an extra Ar atom in amorphous Ta36Si14N50, mean over cells by r²SCAN (remark: not checked against measurements; the glass itself settled at a site, which makes this unsure; a most stable site has a host atom moved to another place, and a lower one may have been missed; a learned potential made the glass) -> zero-point correction to the solution energy at the most stable site (from Ar gas) 0.04 eV
gaseous Co(CF3)(CO)4, name: tetracarbonyl(trifluoromethyl)cobalt by G0W0@ωB97X-D3(BJ)//ωB97X-D3(BJ) (remark: not checked against measurements) -> binding energy of occupied level 7, counted from the highest, with levels of like energy grouped 15.7 eV, binding energy of occupied level 8, counted from the highest, with levels of like energy grouped 16.1 eV, binding energy of occupied level 9, counted from the highest, with levels of like energy grouped 16.2 eV, binding energy of occupied level 10, counted from the highest, with levels of like energy grouped 16.6 eV, binding energy of occupied level 11, counted from the highest, with levels of like energy grouped 17.3 eV, binding energy of occupied level 12, counted from the highest, with levels of like energy grouped 18.6 eV
clean GaN(10-10) surface, ordered monolayer of the phosphonic acid C2H7O3P (R-PO(OH)2 → RPO3H* + H*, R = ethyl, H* on a surface anion), packing density 2.43 molecules/nm², 2 per supercell by rev-vdW-DF2 (remark: protons moved, so the layer isn't quite the equation's product) -> average number of molecule–surface bonds 2 per molecule, mean bond length between adsorbate O and surface Ga 1.86 Å
Rh at the Σ11 (332)[1-10] symmetric tilt grain boundary in bcc Mo, substituting on the most open Mo site, one solute atom per 0.93 nm² by r²SCAN (remark: this method missed its lab check) -> segregation energy relative to a substitutional site in bulk Mo (negative = favorable segregation) -0.69 eV
amorphous indium zinc oxide with an atomic In:Zn ratio of 1:3, In atom (bonded to 5 O; 2.85 Å from the defect) at interstitial H (charge -1; as a hydroxyl; nearest metals Zn at 2.5 Å, Zn at 2.6 Å, Zn at 2.7 Å, Zn at 2.7 Å and Zn at 2.8 Å) by r²SCAN (remark: such values missed their lab check, which had only other elements; a learned potential made the glass; it may ionize in a larger cell; metals trap two of the electrons, and in HSE06 such forms are almost never as stable as charge +1; includes a lasting rearrangement of the glass) -> C_Q (e²qQ/h) of ¹¹⁵In 149 MHz, η (EFG) 0.77
(0001)-oriented beta-Si3N4 with surface concentrations of 6.0 NH2/nm2 and 6.0 NH/nm2, reaction Al-N-H* + Ti(NMe2)4 → Al-N-Ti(NMe2)3* + HNMe2 (next cycle's ligand exchange; following N-H* + AlMe3 → N-AlMe2* + CH4 and then N-AlMe2* + NH3 → N-AlMe(NH2)* + CH4 and then N-AlMe(NH2)* + NH3 → N-Al(NH2)2* + CH4; the grafted Al is bonded to one N and two NH2 of the surface), simulation box cross-sectional area: 1.50 nm2 by HSE06-D3(BJ)//r2SCAN+rVV10 -> calculated gap between the highest occupied and lowest unoccupied levels of the unreacted thin slab (surface states included) 4.15 eV, position of the slab's highest filled level on the vacuum scale prior to the reaction step -5.02 eV, vacuum-referenced LUMO level of the slab prior to the reaction -0.87 eV, calculated thin-slab E_g at the TS including surface states 3.39 eV, calculated gap between the highest occupied and lowest unoccupied levels of the reacted thin slab (surface states included, any gaseous product removed) 3.82 eV, highest occupied orbital energy E_HOMO of the reacted slab (vacuum level at zero, any gaseous product desorbed) -4.96 eV
wurtzite aluminum nitride, germanium-vacancy pair (Ge_Al–V_N), net magnetization 0 μB (q = 0), 1 μB (q = -1), metastable geometry for q = 0 by HISS (remark: one charge is never the lowest (negative U); such barriers missed their lab check, and real ones can be far lower) -> Marcus barrier height for electron trapping at the defect with charge 0 0.06 eV
AlN, layered hexagonal, buckling suppressed by constraint, Y dopant on 33.3% of cation sites, in-plane cell vectors of the wurtzite phase's (0001) plane scaled by -2% biaxial strain, one special quasi-random Al32Y16N48 cell by r2SCAN+rVV10 -> average AIM (Bader) charge of Al 2.48 e, average AIM (Bader) charge of Y 1.96 e, average AIM (Bader) charge of N -2.31 e
wet-etch step in which HF and H3O⁺ in water jointly break the Sc-O bond of the Sc2O3 cluster model Sc(OH)2(H2O)-OSc(OH)2(H2O), via initial addition of the incoming ligand to the metal, 1 M etchant as a preformed complex, 3 added explicit waters by LC-ωPBE-D3(BJ)/SMD//B3LYP-D4 (remark: this method missed its lab check; the metal has fewer neighbors than in many solids, so may react far more easily than its film; the metal may hold too few waters; ωB97M-V's barriers on metals are below measured ones; forms with a further bridge, which can be much lower, were left out) -> effective activation Gibbs energy at 25 °C (maximum rise above the lowest preceding minimum, reactants included) 48.6 kJ mol⁻¹, log10 of the per-bond transition state theory rate in s⁻¹ at 25 °C with 1 M preformed etchant complex 4.3
atomic I adsorbed on Si-terminated tetragonal WSi2(112) precovered with 14.5 O per nm², 1.24 nm² cell by rev-vdW-DF2 (remark: the surface itself rearranges; the layer rearranges into a lower form than its reference; may include a further rebuilding of the surface) -> shortest adsorbate-to-substrate I–Si bond distance 2.49 Å
an N dangling bond (backed by three Ga) with Se in place of the N near the interface of Al2O3 on Al0.25Ga0.75N(0001), 1.2 Å into the Al0.25Ga0.75N from interface 2, the N face, (000-1), of Al0.25Ga0.75N against Al2O3 by r²SCAN (remark: one site in one model; not checked against measurements) -> passivation reaction energy (negative if exothermic) exchanging atoms with trigonal Se and N2 molecules (Fermi level at mid-gap of Al0.25Ga0.75N) -1.04 eV
H loss from AlH(CH3)2* to give Al(CH3)2* and H* on the Al-terminated (110) facet of Al3Ti already carrying 8.6 Br adatoms per nm², slab area 1.4 × 10⁻¹⁴ cm² per cell by harmonic transition-state theory on rev-vdW-DF2 (remark: this method missed its lab check on clean surfaces' barriers; the layer has a lower arrangement that the search missed; the surface itself rearranges; counts from the reactant's rearranged layer; may include a further rebuilding of the surface; a lower path, on which other bonds change too, may exist; any barrier to entering the layer is left out) -> log10 of the reactive uptake coefficient at 300 °C, excluding site blocking by the layer -0.9
zinc-blende boron arsenide, chlorine atom occupying an arsenic lattice site (Cl_As), charge state +2, free-carrier scattering neglected, defect concentration 1 × 10²⁰ cm⁻³ by r2SCAN + T-matrix and Boltzmann transport (remark: this method missed its lab check on dopants that give free carriers; rough, as an atom is too loosely held to be harmonic) -> lattice thermal conductivity suppression (1 − κ_L/κ_L,0) at 300 K 94 %, 1/κ_defective − 1/κ_pristine at 300 K 11 m K/kW
InN(0001)-(2×2)-In_ad, clean surface, reaction GeH4(g) → GeH3* + H* (dissociative adsorption; GeH3 goes to the In rest atom and H to the In adatom) at an adatom and the nearest rest atom (bare In and bare In), slab model with a 1.30 nm² lateral cell by rev-vdW-DF2//r2SCAN+rVV10 (remark: not checked against measurements; its electronic state is in doubt; the path was followed in a higher electronic state) -> ΔE_rxn from the separated reactants to the product -1.14 eV
silyl-transfer reaction HfI4 + SiH2Cl2 → Hf(SiHCl2)I3 + HI in the gas phase by transition-state theory with Eckart tunneling on ωB97M-V//ωB97X-D3(BJ) (remark: not checked against measurements) -> log10(k_∞/k_coll) at 100 °C -29.5, log10(k_∞/k_coll) at 200 °C -24.3, log10(k_∞/k_coll) at 300 °C -20.9, log10(k_∞/k_coll) at 400 °C -18.5
CuAu-ordered AlGaAs2, nickel atom occupying an aluminum lattice site (Ni_Al), chemically ordered alloy by DD-RSH-CAM (remark: may be too deep; less sure for a partly filled d or f shell; this method missed its lab check) -> charge-state transition level (−/0) referenced to the VBM 0.33 eV, charge-state transition level (−/0) under the CBM 1.68 eV
gas-phase dissociation CoCp(CO)(CNMe)⁺ → CoCp(CNMe)⁺ + CO, CNMe: methyl isocyanide by ωB97M-V//ωB97X-D3(BJ) (remark: not checked against measurements; far from the other functionals; the double hybrid and the other functionals disagree) -> 0 K dissociation energy 1.18 eV
gas-phase ligand-exchange reaction WBr5 + SiCl4 → WBr4Cl + SiBrCl3 by ωB97X-D3(BJ) -> internuclear separation of the reacting W–Br bond in the first reactant 2.39 Å, Mayer bond order of the first reactant's reacting tungsten–bromine bond 1.20, Hirshfeld partial charge on the W atom of the first reactant 0.39 e, reacting Si-Cl bond distance in reactant 2 2.02 Å, Mayer bond order of the reacting Si-Cl bond in the second reactant 1.25, Hirshfeld partial charge on the Si atom of the second reactant 0.34 e
the gas-phase protolysis Ir(acac)(cod) + (CH3)2NNH2 → Ir(CH3N(CH3)NH)(cod) + Hacac, Hacac: acetylacetone (enol), acac: acetylacetonate, cod: 1,5-cyclooctadiene by ωB97X-D3(BJ) -> entropy of activation at 298 K and 1 bar (singlet pathway, from separated reactants) -190.3 J/(mol K), ZPE contribution to ΔH‡ relative to the separated reactants on the singlet surface -1.6 kJ mol⁻¹
LaCl3(s) (space group P63/m), etch reaction LaCl3(s) + NH3(g) → LaCl2(NH2)(g) + HCl(g) by RPBE//r2SCAN+rVV10 (remark: only r2SCAN+rVV10 has a lab check's verdict) -> ΔE_rxn per atom removed (overall reaction) 2.80 eV
H interstitial in the interfacial region of Al2O3 on In-terminated (001) InAs, 7.1 Å into the InAs from interface 1, the upper cation-terminated (001) face of InAs against Al2O3, bonded to 1 As at charge +1, bonded to 1 In at charge -1, Fermi level at the VBM of InAs, against H2 molecules by HISS (remark: one site in one model; its depth differs with its charge; not checked against measurements) -> ΔH_f (q = -1) 2.51 eV
gas-phase reaction Hf(NH2)3Cl + NH3 → Hf(NH2)4 + HCl by r2SCAN-D4//ωB97X-D3(BJ) (remark: the same calculation in ωB97M-V missed its lab check on transition metals' reaction enthalpies) -> heat of reaction ΔH at 298 K 114.0 kJ mol⁻¹
monoclinic ZrO2 (space group P21/c), Ge on Zr's site next to Ge on Zr's site, charge +1, spin 1/2, about Ci symmetry, nucleus: O with 3 Zr at 2.09 to 2.19 Å, 2.5 Å from the atom with the most spin, mean of 2 alike by r2SCAN on HSE06 geometries (remark: in a test radical the isotropic part was over 25% off the all-electron value) -> isotropic ¹⁷O hyperfine constant A_iso -6.44 MHz, ¹⁷O anisotropic HFCC A_aniso (A∥ = A_iso + 2A_aniso) -3.41 MHz
(CH3)3CNH2(ads) on Ru(0001) at a preadsorbed 1,5-COD coverage of 1.3 nm⁻², 1.59 nm² cell, cod: 1,5-cyclooctadiene by rev-vdW-DF2 -> shortest adsorbate-to-substrate N–Ru bond distance 2.25 Å, r_max(C–C), adsorbate-internal bonds 1.54 Å, internal C-N bond length of the adsorbate 1.50 Å
cubic yttrium(III) oxide, aluminum-aluminum pair (Al_Y–Al_Y), charge -1, spin 1/2, on the Y site with 6 O at a mean 2.28 Å and the Y site with 6 O at a mean 2.28 Å, about C1 symmetry, nucleus: Y with 6 O at 2.27 to 2.35 Å, 3.8 Å from the atom with the most spin by r2SCAN on HSE06 geometries -> spin density integrated over the atom's Voronoi cell 0.093 electrons
uncoated rutile-phase TiO2(110), ordered monolayer of the amine C6H7N (R-NH2 → RNH2*, R = phenyl) by r2SCAN+rVV10 on rev-vdW-DF2 geometries (remark: not checked against measurements; sensitive to the slab's thickness; a small difference, which magnifies errors; at one density or more, not every molecule is bonded to the surface) -> differential reaction energy per molecule from 3.49 to 5.23 molecules/nm² (negative = favorable) -0.5 eV
Al(CH3)2Cl adsorbed on Al-terminated RuAl(100) precovered with 1.9 chd per nm², 1.61 nm² cell, chd: 1,3-cyclohexadiene by RPBE//rev-vdW-DF2 (remark: the same calculation in rev-vdW-DF2 missed its lab check on clean surfaces) -> adsorption energy (negative values indicate binding) -0.48 eV
bare Au(111) surface, ordered monolayer of the amine C4H11N (R-NH2 → RNH2*, R = butyl), packing density 4.58 molecules/nm², 1 per supercell by BEEF-vdW on rev-vdW-DF2 geometries (remark: not checked against measurements; without the herringbone reconstruction) -> energy of reaction per attached molecule starting from the unfunctionalised substrate and the gas (negative if downhill) -0.44 eV, WF of the uncoated surface 5.34 eV
subsurface interstitial O under the ferromagnetic Co(0001) surface, 4.2 O/nm² adlayer (2 per cell), weakest-bound atom placed in its most stable position at most 2.15 Å beneath the surface, all others adsorbed by r2SCAN+rVV10 on rescaled rev-vdW-DF2 geometries (remark: the same calculation in rev-vdW-DF2 missed its lab check on pure metals) -> relative energy (on-surface oxygen taken as zero) 2.60 eV
the reaction SiH3Cl* → SiH3* + Cl* on Si-terminated IrSi(011) (axes b < a < c) precovered with 2.5 CH2CHCH2 per nm², 1.57 nm² cell by r2SCAN+rVV10//rev-vdW-DF2 (remark: not checked against measurements) -> ΔE_rxn (species adsorbed separately) -1.62 eV
crystalline SiO2 in the α-cristobalite form, (101) face, with 4.9 F atoms/nm², etch step (*O)2SiF2 + Cl(g) → (*O)SiClF2 + *O• (Cl• breaking the Si-O back bond, from the Si side; once the site has reacted with 1 HF), periodic surface cell, 1.63 nm² in area by r2SCAN+rVV10 (remark: not checked against measurements; without the halogen atom's spin-orbit coupling) -> adsorption energy of the unreacted molecule (negative = exothermic) -0.24 eV, ΔE from the separated reactants to the product 0.86 eV
free monolayer of h-BN, one impact of a neutral 5 eV Cl atom, incident along the normal, aimed at a point 0.1 Å from the highest B atom, on a line that passes 0.10 Å from B at the top and 1.38 Å from N at the top, slab at 0 K by r2SCAN molecular dynamics (remark: not checked against measurements; one trajectory, not a mean) -> energy along the normal that the reflected Cl lacks to escape 0.03 eV, lateral kinetic energy of the reflected Cl (as it comes clear) 0.2 eV